First-principles data

DFT-PBEsol run on Ta-Pd compound Ta8Pd, (100) thin film, ~10 Å thick, outermost Ta replaced by Nb finished: theoretical band gap = 0.00 eV
DFT (r2SCAN) run on Rh-Pt-Pd-Ga compound RhPtPd2Ga2 (Pmc2_1, orthorhombic), (110) surface plane, t_film = 7.2 Å finished: surface energy = 1.82 J/m2
r²SCAN+rVV10 run on NbIrCo (P63/mmc) finished: density of states within about 0.2 eV of the Fermi level = 0.744 states/eV per atom
hybrid DFT (HSE06) run on LaCr2P2 (lanthanum chromium phosphide) (I4/mmm, tetragonal), (101) surface plane, t_film = 10.7 Å finished: theoretical band gap = 0.00 eV
rev-vdW-DF2 run on AlNiTe2Br2 (P-1, triclinic) finished: density of states within about 0.4 eV of the Fermi level = 0.325 states/eV per atom
DFT (r2SCAN) run on Ta3Nb2V2N7 (tantalum niobium vanadium nitride) (P3m1, trigonal), bismuth at the tantalum position (site 3 of 3), dopant: Bi, 16.7% finished: theoretical gap between filled and empty levels = 0.000 eV
hybrid DFT (HSE06) run on Ti-Au compound Ti2Au (I4/mmm, tetragonal), (001) surface plane, t_film = 11.1 Å finished: density of states within about 0.2 eV of the Fermi level = 1.143 states/eV per atom
optPBE-vdW run on In5NP4 (Cm, monoclinic), neutral phosphorus vacancy (site 3 of 4), simulation box of 30 atoms (remark: doubtful: the moment doesn't fit the electron count, so bands are partly filled on this k-mesh) finished: net spin moment of the cell = 0.540 μB, largest spin moment on one atom = 0.037 μB
MACE-MPA-0 (machine-learned potential) run on TaWMo2N4 (tantalum tungsten molybdenum nitride) (C2, monoclinic), neutral nitrogen self-interstitial, 24-atom cell, μi = μi(pure element) finished: formation energy = 3.17 eV
hybrid DFT (HSE06) run on Nb2BAs(11-20) slab (P6_3/mmc, hexagonal), t_film = 6.7 Å (remark: doubtful: it includes the strain energy of another functional's geometry) finished: surface energy = 2.89 J/m2
DFT-PBEsol run on ScMoO4F(110) slab (C2/m, monoclinic), t_film = 10.5 Å finished: surface energy = 0.50 J/m2
DFT (r2SCAN) run on Y2PtSi (yttrium platinum silicide) (P2_1/m, monoclinic), (001) surface plane, t_film = 14.6 Å finished: work function = 2.31 eV
DFT-PBEsol run on CoCrFeO4 (cobalt chromium iron oxide) (Imma, orthorhombic), neutral antisite cobalt on the chromium sublattice, simulation box of 28 atoms (remark: not the ground state) finished: density of states within about 0.4 eV of the Fermi level = 0.588 states/eV per atom, spin polarisation near the Fermi level = -51.31 %, net spin moment of the cell = 25 μB, largest spin moment on one atom = 3.298 μB
DFT (r2SCAN) run on SnSi2 (Pm) finished: lattice constant a = 7.135 Å, lattice constant b = 4.114 Å, lattice constant c = 10.05 Å
PBE0-1/3 run on Cd3Zn5S5Se3 (Pm, monoclinic) finished: theoretical widest gap near the Fermi level = 3.370 eV, theoretical gap between filled and empty levels = 3.370 eV
DFT (r2SCAN) run on Ba3As (R-3m), (11-20) surface, 9.2 Å film finished: mean distance to the nearest neighbour = 3.433 Å, distance between the film's outermost nuclei = 6.903 Å, shortest distance between two atoms = 3.060 Å